{"compound": "Tl2SiF6", "space_group": "R-3m, rhombohedral", "method": "r2SCAN meta-GGA", "mean atomic volume [Å³/atom]": 16.0}
{"compound": "Cs4HfO4", "space_group": "Ibam, orthorhombic", "method": "r²SCAN+rVV10", "mean atomic volume [Å³/atom]": 28.1}
{"compound": "In3Ta2S4", "space_group": "R-3m", "method": "vdW-DF3-opt2", "mean atomic volume [Å³/atom]": 21.5}
{"compound": "K2Sr3Ti4O11F2", "space_group": "I4/mmm, tetragonal", "method": "r²SCAN+rVV10", "mean atomic volume [Å³/atom]": 12.6}
{"compound": "LiMg5Nb5O17(SO4)", "space_group": "P1", "system": "no spin", "method": "r²SCANh", "mean atomic volume [Å³/atom]": 12.5}
{"compound": "Na3Mg4Au3Sb2O12", "space_group": "C2/m, monoclinic", "method": "r2SCAN meta-GGA", "mean atomic volume [Å³/atom]": 12.0}
{"compound": "(N2)(N2O4)", "space_group": "P42/mnm", "method": "r²SCAN+rVV10", "mean atomic volume [Å³/atom]": 15.2}
{"compound": "HoSc3Se", "space_group": "Pbcm, orthorhombic", "method": "r2SCAN meta-GGA", "mean atomic volume [Å³/atom]": 24.8}
{"compound": "Ti8Ge16O47Se", "space_group": "P1, triclinic", "method": "HSE06 hybrid DFT", "mean atomic volume [Å³/atom]": 13.0}
{"compound": "AlTaN2", "space_group": "P63/mmc, hexagonal", "method": "r²SCANh", "mean atomic volume [Å³/atom]": 9.3}
{"compound": "Nb31VGe15B", "space_group": "P1, triclinic", "method": "r2SCAN meta-GGA", "mean atomic volume [Å³/atom]": 16.8}
{"compound": "K12(AsO5)(AsO4)3", "space_group": "P1, triclinic", "method": "r²SCAN+rVV10", "mean atomic volume [Å³/atom]": 17.2}
{"compound": "Co4Ga3Al", "space_group": "I4/mmm, tetragonal", "method": "r2SCAN meta-GGA", "mean atomic volume [Å³/atom]": 11.6}
{"compound": "CsGe6Nb24Te24", "space_group": "P2/m, monoclinic", "method": "r²SCAN+rVV10", "mean atomic volume [Å³/atom]": 27.0}
{"compound": "ScAsS3", "space_group": "Pnma, orthorhombic", "method": "HSE06 hybrid DFT", "mean atomic volume [Å³/atom]": 24.1}
{"compound": "KMg4Te4I", "space_group": "P213, cubic", "method": "r²SCAN+rVV10", "mean atomic volume [Å³/atom]": 34.4}